Simulation summary

Tl3Cd8In2Te5F11 (P-4m2), carriers: holes
functional: HSE06 hybrid DFT
remark: or more
HSE06-calculated hole mass mh along the highest-mass direction: 50 mₑ

BaCdPF (P4/nmm)
functional: HSE06 hybrid DFT
remark: or more
HSE06-calculated hole mass mh along the highest-mass direction: 50 mₑ

SrCdPF (P4/nmm)
functional: HSE06 hybrid DFT
remark: or more
HSE06-calculated hole mass mh along the highest-mass direction: 50 mₑ